DFT results

According to r2SCAN-L, Pb2GeSi5 (P3m1) has a calculated electronic band gap of 0.00 eV.
At the HISS level, SiO2 (Cc) (-0.8% biaxial strain in the (010) plane) shows a calculated electronic band gap of 8.57 eV. In the lab, unstrained SiO2 (phase not stated) shows a band gap of 9.0 eV (indirect).
At the PBEsol level, CsNaSe (P-6m2) (in the CsNaS lattice) shows a calculated electronic band gap of 1.85 eV.
According to HSE06, chalcopyrite CuInSe2 (I-42d) has a calculated electronic band gap of 0.74 eV. When it is measured, the band gap is 1.02 eV (chalcopyrite, 300 K).
At the PBEsol+DMFT level, cubic MnZrF6 (Fm-3m) (+1% biaxial strain in the (001) plane, other dimensions held) shows a calculated electronic band gap of 5.21 eV.
According to HSE06, LiGaC (F-43m) (in the LiAlC lattice) has a calculated electronic band gap of 1.68 eV.
According to r2SCAN, ZrPd3Au2 (Cmmm) has a calculated electronic band gap of 0.00 eV.
According to HSE06, K2MgH3F (Immm) (+1% isotropic strain within the (001) plane) has a calculated electronic band gap of 4.65 eV.
According to r2SCAN, Y2Ni2GeSi (P-6m2) (in the La2Ni2GeSi lattice) has a calculated electronic band gap of 0.00 eV.
At the HSE06 level, NaSr2CsCl6 (R3) (in the NaSr2TlCl6 lattice) shows a calculated electronic band gap of 6.49 eV.
At the LDA level, SnSi5N8 (Pm) shows a calculated electronic band gap of 2.99 eV.
According to HSE12, VZr3Ti2N6 (P-3m1) has a calculated electronic band gap of 0.00 eV.
At the HSE06 level, Mg2CdHg4Te7 (R3m) shows a calculated electronic band gap of 0.61 eV.
At the evGW0@r2SCAN level, Li2MgZnH6 (R3) shows a calculated electronic band gap of 4.63 eV.
According to WC, SrZnSi2N4 (I-4) (in the CaZnSi2N4 lattice) has a calculated electronic band gap of 2.17 eV.
At the HSE06 level, ZrTaN (P4/nmm) shows a calculated electronic band gap of 0.00 eV.
According to HSE06, HgGa2S2Se2 (C2) (at 1 gigapascals) has a calculated electronic band gap of 2.20 eV.
At the HSE06 level, AgPb2Br5 (C2/c) (at 1 gigapascals) shows a calculated electronic band gap of 3.02 eV.
At the DSH level, InAl3As4 (P3m1) shows a calculated electronic band gap of 2.00 eV.
According to HSE06, ZrIn3 (I4/mmm) (+1.2% isotropic strain within the (001) plane) has a calculated electronic band gap of 0.00 eV.
At the HSE06 level, CsLi2AsBr6 (R-3) shows a calculated electronic band gap of 3.92 eV.
At the r2SCAN level, half-Heusler YPdSb (F-43m) shows a calculated electronic band gap of 0.30 eV.
According to HSE06, Ba3Ca (Fm-3m) (in the Ba3Sr lattice) has a calculated electronic band gap of 0.00 eV.
According to GW (G0W0 from HSE06), CsInS2 (C2/c) has a calculated electronic band gap of 4.40 eV.